Calculated properties

r2SCAN on r2SCAN+rVV10 geometries predicts that a Cl atom (in Cl2Si; bonded to Si) of reacted Si2Cl6 (split into ClSi (on Ru), 3 × Cl (on Ru) and Cl2Si (on Ru)) on bare Ru(0001) (coverage 0.99 per nm²) (remark: other products may be lower) has a Cl Bader charge (ground state) of -0.74 e, a Bader atomic charge q(Cl) in the core-hole final state, hole charge counted of -0.06 e and an extra electrons in the adsorbate's Bader volumes with the core hole relative to the ground state (overestimate of charge transfer) of 0.95.